elemental silicon [Fd-3m, #227], PKA on the Si sublattice, PKA bonded to 4 Si, 144-atom supercell, T = 0 K, recoil about 3° off [210] and 38° from the direction to a bonded neighbor, impact parameter 1.4 Å with the Si atom 3.6 Å ahead, single trajectory at a PKA energy of 17.2 eV / r2SCAN molecular dynamics / instantaneous KE of the primary recoil (t = 4.18 fs) 15.77 eV / instantaneous KE of the primary recoil (t = 5.26 fs) 14.97 eV / instantaneous KE of the primary recoil (t = 7.51 fs) 12.97 eV / instantaneous KE of the primary recoil (t = 11.25 fs) 10.05 eV / instantaneous KE of the primary recoil (t = 16.88 fs) 8.57 eV / instantaneous KE of the primary recoil (t = 24.44 fs) 7.13 eV
GeSi [F-43m, #216], PKA on the Si sublattice, 144-atom simulation box at 0 K, individual trajectory at recoil energy 22.6 eV, 4 bonded Ge neighbours, impulse along [1 1 0.17] at 28° to the direction towards one of them, Si atom 3.9 Å forward along the recoil axis and 0.5 Å off it / r2SCAN molecular dynamics / instantaneous KE of the primary recoil (t = 37.47 fs) 8.39 eV / instantaneous KE of the primary recoil (t = 55.13 fs) 4.35 eV / instantaneous KE of the primary recoil (t = 82.22 fs) 1.45 eV / instantaneous KE of the primary recoil (t = 123.35 fs) 0.34 eV / instantaneous KE of the primary recoil (t = 187 fs) 0.41 eV / instantaneous KE of the primary recoil (t = 277.47 fs) 0.16 eV